Computed values

| formula | system | functional | remark | result |
|---|---|---|---|---|
| SiH2I2(ads) → SiH2I(ads) + I(ads) on Si-terminated Mo3Si(110), CO-precovered at 3.0 nm⁻² | 1.35 nm² of surface per periodic cell | rev-vdW-DF2 | not checked against measurements; it may split as it lands; an adsorbed state may be short-lived | surface reaction energy ΔE, each adsorbate in its own cell -0.46 eV |
| amorphous InGaZnO4 with 6.9 OH per nm² | reaction O-SiH2Cl* + H2O → O-SiH2(OH)* + HCl (co-reactant's ligand exchange; following O-H* + SiH2Cl2 → O-SiH2Cl* + HCl; the grafted Si is bonded to one O of the surface), 1.16 nm² cell | HSE06-D3(BJ)//r2SCAN+rVV10 | not checked against measurements; one patch of a glass that a learned potential made; other bonds change too | energy of the separated products relative to the separated reactants 0.04 eV; reaction energy to the adsorbed product state, referenced to the separated reactants, before desorption -0.16 eV; energy of desorption of the gaseous product 0.20 eV |
| surface decomposition of AlHCl2* to AlHCl* + Cl* on the Al termination of Ni2Al3(10-11) | - | RPBE//rev-vdW-DF2 | this method puts whole depositions too far uphill | surface reaction energy ΔE, each adsorbate in its own cell -0.31 eV |
| step CH2NH* → CH2* + NH* on the θ phase of CuAl2, (101) facet, Al/Cu-terminated | - | r2SCAN+rVV10//rev-vdW-DF2 | not checked against measurements | surface reaction energy ΔE, each adsorbate in its own cell -0.40 eV |
| otherwise hydrogen-covered germanium (001)-(2×1) surface | reaction SiH2Cl2(g) → SiHCl2* + H* (dissociative adsorption; SiHCl2 goes to the Sn atom and H to the Ge atom) at the two atoms of one dimer (bare Ge and bare Sn), cell cross-section 2.56 nm² parallel to the surface | r2SCAN+rVV10 | not checked against measurements; one fragment hasn't reached its own site; other bonds change too; the product isn't quite the equation's | ΔE_rxn from the separated reactants to the product -0.56 eV |
| bare Pt(111) | reaction GeH4 → GeH3* + H* (dissociative adsorption), 1.07 nm² cell | r2SCAN+rVV10 | not checked against measurements; its electronic state is in doubt; other bonds change too | ΔE_rxn from the separated reactants to the product -2.83 eV |
| otherwise hydrogen-covered silicon (001)-(2×1) surface | reaction BH2* + H* → BH* + H2(g) (elimination from an adsorbed fragment; the group's H leaves with the other site's H) at neighbouring atoms of two dimers in one row (Si-BH2 and Si-H), cell cross-section 2.36 nm² parallel to the surface | rev-vdW-DF2//r2SCAN+rVV10 | not checked against measurements | ΔE to the non-interacting products (reaction energy) 0.96 eV |
| the reaction AlCl3F* → AlCl3* + F* on Al-terminated D023-ZrAl3(110) | - | optB88-vdW//rev-vdW-DF2 | this method puts whole depositions too far uphill | surface reaction energy ΔE, each adsorbate in its own cell -0.17 eV |
| reaction Al(C2H5)2(Cp)* → Al(C2H5)2* + (Cp)* on Al/Cu-terminated η2-CuAl(001) (axes b < c < a) | - | r2SCAN+rVV10//rev-vdW-DF2 | this method puts whole depositions too far uphill; an adsorbate's ring lies on the surface, and has nearly left its metal | surface reaction energy ΔE, each adsorbate in its own cell -0.37 eV |
| a-SiBCN (8 at.% H, Si28B24N54C8H10 supercell) | reaction Si-N + CH3OH → Si-OCH3 + H-N of one molecule with one Si-N bond, attack on Si bonded to 4 N, cleaving one typical 1.78 Å bond to N that links 3 Si, at 111° and 122° to that bond | PBE0-D3(BJ) on r2SCAN+rVV10 geometries | the same calculation in r2SCAN+rVV10 missed its lab check on reaction energies; the glass is a bond-switching model; this glass's gap and easiest reactions may be those of defects | reaction energy relative to the gas-phase molecule and the pristine glass (negative = exothermic) 0.39 eV |
| MoF6 + SiH3 → MoF5 + SiH3F reaction with all species adsorbed on Si-terminated Mo5Si3(110) | - | RPBE//rev-vdW-DF2 | this method puts whole depositions too far uphill | surface reaction energy ΔE, each adsorbate in its own cell -0.71 eV |
| RuAl(110) with 4.0 F per nm² on the terrace | etch step *RuF4 + *F → RuF5(g) (the Ru is an adatom, and takes F from the terrace), simulation cell with a 1.00 nm² cross-section parallel to the surface | r2SCAN+rVV10 | not checked against measurements; r2SCAN+rVV10's magnetism here may be an artefact | reaction energy to the most stable adsorbed product state found 1.64 eV |